Computed values

A neutral Te-site vacancy (VTe) (site 2 of 7) in Cd2Hg3Zn2Te7 (Cm, #8) (42-atom supercell) was studied in vdW-DF3-opt1, where its calculated E_gap (HOMO-LUMO) equals 0.000 eV. Within DFT (PBEsol), a neutral C interstitial in RhPdIn2 (P4/mmm) (32-atom cell) is found to have a DOS within ~0.4 eV of EF of 0.405 states/eV per atom. Within HISS, a (100) slab of V4Al3 (I4/mmm, #139) (7.8 Å thin film) is found to have a DOS within ~0.2 eV of EF of 0.448 states/eV per atom. Within HLE17, a (0001) slab of MnCo3 (R-3m, #166) (15.8 Å thin film) (remark: doubtful: the result may owe much to the strain of another method's geometry) is found to have a net magnetization of 2.1 μB per atom. CdHg2Se2Te (Cmc21) was studied in PBEsol+D3(BJ), where its calculated Eg equals 0.0 eV. Within r2SCAN meta-GGA, PdNiF6 (R-3, #148) is found to have a net magnetization of 0.2 μB per atom. Measurements on it find a saturation moment per atom of 0.177 μB (LiSbF6 type, 4.2 K, magnetization vs 1/H). Within DFT (PBEsol), a (110) slab of orthorhombic ruthenium diboride (9.7 Å thin film) is found to have a work function Φ of 5.4 eV. Within HSE06 hybrid DFT, a (010) slab of Mn2Rh3Ge (Cmmm, #65) (6.4 Å thin film) is found to have a DOS within ~0.2 eV of EF of 0.322 states/eV per atom, a spin polarization near EF of 14.98 % and a highest spin magnetic moment among all atomic sites of 4.405 Bohr magnetons. Sc replacing Y (ScY) in YSi2 (yttrium disilicide) (P6/mmm, #191) (substituted fraction x = 1/8) was studied in SCAN (remark: doubtful: it includes the strain energy of another functional's geometry), where its energy of substitution equals 0.7 eV. A neutral S-site vacancy (v_{S}) (site 3 of 4) in WVS2Se2 (P3m1, #156) (36-atom supercell, elemental reference states) was studied in r2SCAN meta-GGA (remark: doubtful: it includes the strain energy of another functional's geometry), where its ΔEf equals 1.6 eV. Au3GaSn (P2_1/m, #11) was studied in DFT-LDA, where its DOS within ~0.2 eV of EF equals 0.351 states/eV per atom. Within DFT (PBEsol), a (001) slab of perovskite SmRhO3 (5.3 Å thin film) is found to have a net magnetization of 1.0 μB per atom.